r²SCAN+rVV10 gives the band of the O-H stretch of OH bonded to Ge (one mode per cell) at the reacting site before the step Ge-O-H* + Hf(NMe2)4 → Ge-O-Hf(NMe2)3* + HNMe2 (earlier: GeCl4 binds at O-H and loses Cl as HCl, then H2O replaces the grafted group's Cl with OH, releasing HCl (three times)) on α-cristobalite SiO2(101) surface with 4.9 single silanol groups per nm² (in-plane cell area of 1.6 nm²) (remark: such values missed their lab check in r2SCAN+rVV10) a harmonic vibrational frequency of 3801 cm-1, an anharmonic wavenumber estimated from a Morse potential of 3617 cm-1 and a harmonic wavenumber after deuteration (H → D) of 2767 cm-1.